Calculated properties

Cu2B2O5 (P-1)
functional: r²SCAN+U+rVV10
site magnetic moment (max.): 0.74 μB
μ_0M: 0.00 T
energy change from FM to the most stable non-FM ordering: -12 meV per magnetic atom

monoclinic Y6Ir2O (P21/c, No. 14)
functional: r²SCAN
remark: the magnetic order is undecided
net magnetization: 0.04 μB per atom

rhombohedral KAcS2 (R-3m, No. 166)
functional: r²SCAN
mean atomic volume: 31.3 Å3/atom

hexagonal Ni2Sn(10-12) slab (P63/mmc, No. 194), spin polarisation off
functional: r²SCAN
specific surface energy: 1.20 J/m²